SevenNet-l3i5 (machine-learned potential) gives a neutral Hf vacancy defect (VHf) in Cs2Ag2HfSe4 (C222) (36-atom supercell, referenced to the pure elements) a ΔE_f of 5.8 eV.

r²SCAN predicts that a neutral Ru vacancy defect (VRu) (next to 12 Ru) in Ru2Rh (P-3m1) (Rh-rich case, periodic cell with 54 atoms) (remark: doubtful) has a ΔE_f of 2.7 eV.

PET-OMat-S (machine-learned potential) gives a neutral Zr-on-Y antisite (ZrY) (6-fold site) in Y3Zr2N4 (P-3m1) (36-atom supercell, referenced to the pure elements) a ΔE_f of 0.3 eV.

r²SCAN predicts that a neutral In vacancy in Mg3Ir2RhIn3 (P-62m) (27-atom cell, from the pure elements) (remark: doubtful) has a ΔE_f of 2.0 eV.

SevenNet-0 (machine-learned potential) predicts that a neutral native Cs interstitial (Cs_i) in Cs2AuBi (Cmcm) (32-atom supercell, referenced to the pure elements) has a ΔE_f of 0.3 eV.

r²SCAN predicts that a neutral Zn vacancy defect (VZn) (next to 8 Ti and 6 Zn) in HfTi2Zn3 (P4/mmm) (24-atom supercell, referenced to the pure elements) has a ΔE_f of 2.1 eV.

PET-MAD-S 1.6+D3(BJ) (machine-learned potential) gives the neutral H interstitial (H_i) in Ga2Si2O7 (C2/m) (33-atom supercell, referenced to the pure elements) a ΔE_f of 0.3 eV.

SevenNet-0 (machine-learned potential) predicts that a neutral Cu-on-Ag antisite in IrAgCu6 (P4/mmm) (32-atom cell, from the pure elements) has a ΔE_f of -0.1 eV.